Computed values

According to r2SCAN, a (110)-oriented surface of orthorhombic Gd$_2$Mn$_2$O$_7$ (gadolinium manganese oxide) [Ima2] (remark: may be polar) has a specific surface energy of 1.25 J m⁻².